Task: estimate the RPBE//r²SCAN+rVV10 result for the reaction O-H* + O-Ga(NMe2)2* → (O)2Ga(NMe2)* + HNMe2 (later ligand exchange; following O-H* + Ga(NMe2)3 → O-Ga(NMe2)2* + HNMe2; the grafted Ga is bonded to one O and one OH of the surface) on hydroxylated β-Ga2O3(010), with 5.8 terminal OH and 5.8 bridging OH per nm² (1.37 nm² cell) (remark: not checked against measurements; other bonds change too).
Answer: energy of reaction to the separated products -0.57 eV, reaction energy to the adsorbed products, before desorption -0.14 eV and desorption energy of the gaseous product -0.43 eV

Q: What does r²SCAN+rVV10 give for a free-standing (001) film of 10 cation layers cut from rutile (P42/mnm) TiO2 (2×2 cell, with 2 × (O replaced by 2 Cl) on each face per 84 Å² cell) (remark: the same calculation in HSE06 missed its lab check; the k-mesh can miss a band edge)?
A: The IP (bulk VBM, average of both sides) is 8.12 eV.

Task: estimate the DFT (r2SCAN) result for layered hexagonal (held flat) AlN with Be on 16.7% of the cation sites and Zr on 16.7% of the cation sites (stress-free, one quasi-random Al32Be8Zr8N48 cell) (remark: not checked against measurements).
Answer: total energy difference with respect to the wurtzite phase 175.6 meV per formula unit

Q: What does LAK on r²SCAN geometries give for an O atom (bonded to 3 Ga at 1.86 to 1.88 Å) in amorphous multicomponent oxide with In, Ga and Zn cations in a mole ratio of 1:4:1 (defect-free, quenched sample 6) (remark: such values missed their lab check; a learned potential made the glass)?
A: The oxygen-17 quadrupolar coupling C_Q is 5.97 MHz.

Q: What does DFT (r2SCAN) give for Ca segregated at the Σ5 (210)[001] symmetric tilt grain boundary in bcc Mo (substituting for Mo 0.3 Å from the boundary plane, one solute atom per 0.89 nm²) (remark: this method missed its lab check)?
A: The dopant or impurity segregation energy, bulk Mo substitutional site as zero (negative if trapped) is -0.53 eV.

Q: What does DD-PBE0 on HSE06 geometries give for the Ge(Si)-Hf(Si) complex in low quartz (silica) (charge -1, spin 1/2, about C1 symmetry, nucleus: Ge with 4 O at 1.79 to 1.96 Å, part of the defect and with the most spin) (remark: a lower, rearranged state exists; the isotropic part lacks core polarization)?
A: The isotropic ⁷³Ge hyperfine constant is -808 MHz and the ⁷³Ge axial hyperfine parameter b (defined by A∥ = a + 2b) is -18.1 MHz.

Task: estimate the DFT-PBEsol result for a cluster of 2 Sn atoms on the 2×1-reconstructed Si(100) surface with one H adsorbed on each dimer atom (unreacted with the surface) (remark: the same calculation in r2SCAN+rVV10 missed its lab check; rests on an intact structure that is metastable against reacting with the surface; the flat form isn't level).
Answer: total energy difference, heaped or upright configuration minus flat-lying configuration 0.87 eV

Q: What does LC-ωPBE-D3(BJ)/SMD//B3LYP-D4 with no outer waters give for the ligand-exchange equilibrium [Hg(C2H8N2)(H2O)3]²⁺ + C2H8N2 ⇌ [Hg(C2H8N2)2]²⁺ + 3 H2O in water (ligand, in any protonation state: ethylenediamine) (remark: the same calculation in ωB97M-V/SMD missed its lab check; the method's mean absolute error on like measurements is 10.4 log units)?
A: The log10 K_assoc at T = 25 °C is 19.9.

Q: What does HSE06 ΔSCF on r²SCAN+rVV10 geometries give for a surface Zr atom (bonded to 6 O, and to N of the adsorbate; 1.5 Å below the adsorbate-free surface's top heavy atom) beside the adsorbed product of the step O-Hf(NEtMe)3* + H2O → O-Hf(NEtMe)2(OH)* + HNEtMe (earlier: Hf(NEtMe)4 binds at O-H and loses NEtMe as HNEtMe) on hydroxylated (-111) surface of monoclinic ZrO2 with 4.5 bridging OH groups per nm² (coverage 0.75 per nm²) (remark: its lab check passed, but had no case like this; the product may have lower forms; less sure for a transition metal in a compound)?
A: The Zr 3d5/2 BE shift from the substrate signal is -0.03 eV.

Q: What does rev-vdW-DF2//r²SCAN+rVV10 give for the reaction Al-N-H* + SiH2I2 → Al-N-SiH2I* + HI (next cycle's ligand exchange; following N-H* + AlMe3 → N-AlMe2* + CH4 and then N-AlMe2* + NH3 → N-AlMe(NH2)* + CH4 and then N-AlMe(NH2)* + NH3 → N-Al(NH2)2* + CH4; the grafted Al is bonded to one N and two NH2 of the surface) on β-Si3N4(0001) (NH2: 6.0/nm², NH: 6.0/nm²) (1.50 nm² cell) (remark: r2SCAN+rVV10 missed its lab check on barriers; a barrierless path may exist; a higher saddle may lie on the way; the saddle covers only a later part of the step; the saddle covers only part of the step)?
A: The activation barrier for the reverse reaction, starting from the adsorbed products is 0.49 eV.

Task: estimate the LC-ωPBE-D3(BJ)/SMD//B3LYP-D4 result for the aqueous cleavage, by acid hydrolysis with H3O⁺, of the Ti-O bond of Ti(OSiH3)2(OH)-OSiH3 in a cluster model of titanium silicate (3 further explicit waters, etchant at 1 mol/L, hydrolysis) (remark: this method missed its lab check; the change with temperature is unreliable; the metal has fewer neighbors than in many solids, so may react far more easily than its film; the metal may hold too few waters; ωB97M-V's barriers on metals are below measured ones; forms with a further bridge, which can be much lower, were left out).
Answer: log10(k_Eyring/s⁻¹) per bond at 80 °C with 1 mol/L etchant 3.0 and log10(k_Eyring/s⁻¹) per bond at 160 °C with 1 mol/L etchant 2.7

Task: estimate the RPBE//rev-vdW-DF2 result for the reaction Ni(EtCp)2* → Ni(EtCp)* + (EtCp)* on Ni/Si-terminated NiSi(111) precovered with 3.9 I per nm² (1.54 nm² cell) (remark: the barrier may be too high, as the path starts above the reactants' lowest state; the reactant is unbound in this method, so this means little).
Answer: E_TS − E_IS, with the adsorbed reactant as initial state 1.86 eV

Q: What does HSE06-D3(BJ)//r²SCAN+rVV10 with a ωB97M-V cluster correction give for the etch step (*Si)GeCl3 + Cl(g) → *Si• + GeCl4(g) (Cl• breaking the last Ge-Si back bond, from the Ge side; once the site has reacted with 2 Cl2) on Si0.5Ge0.5(100)-(2×1), with one Cl on each dimer atom (at a site where one Ge atom starts bonded to Cl at 2.17, Cl at 2.18, Cl at 2.19, Si at 2.53 Å, 1.22 nm² cell) (remark: r2SCAN+rVV10 missed its lab check on barriers; a lower path may exist; includes the strain of a crowded layer; one random arrangement of the alloy; semilocal DFT tends to lower or remove radicals' barriers; without the halogen atom's spin-orbit coupling)?
A: The saddle-point energy relative to the separated reactants is 0.36 eV.

Q: What does hybrid DFT (HSE06) give for the Ce(Al) defect in ordered Ga0.25Al0.75P [P-43m] (an ordered alloy) (remark: a charge may not be stable; not checked against measurements)?
A: The most positive stable charge is 1 e and the q_min (lowest stable charge state) is 0.00 e.

Task: estimate the PBE0-D3(BJ)/SMD//B3LYP-D4 result for the breaking of the Si-N bond by OH⁻(aq) in SiN_x modeled as the cluster Si(OH)3-NHSi(NH2)3 (3 further explicit waters, etchant at 1 mol/L, associative path) (remark: this method missed its lab check).
Answer: relative free energy of the product complex (PC) at 25 °C, with the sum of the isolated reactants set to zero -40.9 kJ/mol

Q: What does r²SCAN on HSE06 geometries give for the As(N)-Li(Ga) complex in gallium nitride (charge +1, spin 1/2, about C1 symmetry, nucleus: Ga with 4 N at 1.91 to 2.26 Å and 1 Li at 2.51 Å, 4.02 Å from the atom with the most spin) (remark: a lower, rearranged state exists)?
A: The ⁶⁹Ga quadrupole coupling constant is 53.5 MHz and the net spin within the atom's Voronoi cell is 0.006 electrons.

Task: estimate the DFT (r2SCAN) result for an extra Rh atom in amorphous GeSe2 (charge -1, mean over cells' lowest sites) (remark: this method missed its lab check; a learned potential made the glass; the guest binds to a flaw of the glass in some cells).
Answer: shortest Rh–X distance (X = any atom) 2.38 Å

Q: What does r²SCAN+rVV10 give for the Rh(111) surface carrying 8.0 adsorbed iodine atoms per nm², with no termination before adsorption (0.75 nm² cell) (remark: from a provisional projection; r2SCAN+rVV10's magnetism here may be an artefact)?
A: The mean I-Rh ICOHP for added iodine bonded to 1 Rh is -1.77 eV and the average I–Rh ICOBI of added I atoms coordinated to 1 Rh is 0.34.

Task: estimate the LAK on r²SCAN geometries result for an O atom (bonded to 1 In and 2 Ga; 3.94 Å from the defect) at interstitial H (charge -1; as H on metal; nearest metals In at 1.9 Å, In at 2.0 Å, Ga at 3.2 Å, Ga at 3.2 Å and In at 3.5 Å) in amorphous InGaO_x (In/Ga = 1/2) (remark: such values missed their lab check; a learned potential made the glass; usually not the lowest form at this charge; includes a lasting rearrangement of the glass).
Answer: oxygen-17 quadrupolar coupling C_Q 4.68 MHz

Task: estimate the binary-encounter-Bethe (BEB) theory on G0W0 levels//ωB97X-D3(BJ) result for gaseous SiCl3(hfac) (name: trichloro(hexafluoroacetylacetonato)silane) (remark: not checked against measurements).
Answer: σ_ion (total, electron impact, 100 eV) 28.9 Å², σ_ion (total, electron impact, 200 eV) 24.8 Å², σ_ion (total, electron impact, 500 eV) 15.5 Å² and σ_ion (total, electron impact, 1000 eV) 9.64 Å²

Q: What does BEEF-vdW on rescaled rev-vdW-DF2 geometries give for Ga in place of one Si atom in the top plane of the Si/Ti-terminated TiSi(210) surface (axes b < c < a) (remark: the same calculation in rev-vdW-DF2 missed its lab check on pure metals)?
A: The reaction energy of Ga-for-Si substitution by GaH3 gas, with 3/2 H2(g) and solid Si as by-products is -0.82 eV and the segregation energy relative to the equivalent site 5.0 Å below the surface (negative if this site is favored) is -0.17 eV.

Q: What does LAK ΔSCF on r²SCAN geometries give for an In atom (with a share of the trapped electrons; neighbours O at 2.11, 2.24, 2.36 and 2.37 Å; nearest metal In at 2.82 Å; 2.71 Å from the defect) at interstitial H (charge -1; as a hydroxyl; nearest metals In at 2.5 Å, In at 2.6 Å, In at 2.7 Å, In at 2.8 Å and In at 2.9 Å) in amorphous In2O3 (remark: not checked against measurements; a learned potential made the glass; it may ionize in a larger cell; metals trap two of the electrons, and in HSE06 such forms are almost never as stable as charge +1; includes a lasting rearrangement of the glass; without the cell's charged background, about 0.2 eV higher per unit of positive charge)?
A: The In 3d XPS binding energy shift vs. the mean over In atoms in the defect-free film is 0.09 eV.

Task: estimate the transition-state theory with Eckart tunneling on PW6B95-D3(BJ)//ωB97X-D3(BJ) result for the homogeneous gas reaction Zn(C2H5)2 + O → Zn(CH3CH)(C2H5) + OH (abstraction by O) (remark: in ωB97M-V at 300 °C it's limited by collisions, so only an upper bound; overstated, as the saddle lies below the reactants; the pair may be trapped as a complex).
Answer: log10 k_HPL at 100 °C (k in cm³/molecule/s) -9.2, log10 k_HPL at 200 °C (k in cm³/molecule/s) -9.2, log10 k_HPL at 300 °C (k in cm³/molecule/s) -9.1 and log10 k_HPL at 400 °C (k in cm³/molecule/s) -9.1

Task: estimate the DFT-PBEsol result for diffusion of the pair of substitutional Cu and a vacancy on Rh sites along the Σ5 (310)[001] symmetric tilt grain boundary in CsCl-type RhAl (remark: not checked against measurements).
Answer: [001] migration barrier 2.11 eV, [1-30] migration barrier 4.69 eV, lowest-direction migration energy relative to bulk -1.36 eV and migration barrier in the easiest direction minus the bulk's, plus the segregation energy -2.71 eV